First-principles data

crystal & symmetry & case & theory & remark & fault energy per unit area [mJ/m²] \\
\hline
BN (boron nitride) & #216 & antiphase boundary with (110) as its boundary plane, after sliding sideways from the ideal structure, under 2% tensile biaxial strain in the plane & LDA on r2SCAN geometries & not checked against measurements & 5656 \\